First-principles data

With DFT (r2SCAN), we obtain for layered perovskite NaLaTiO4 a calculated smallest direct gap of 3.128 eV.
Calculations on the (100) surface of Ga3PAs2 [C2] (17.8 Å film) with DFT (r2SCAN) yield a calculated smallest direct gap of 1.188 eV.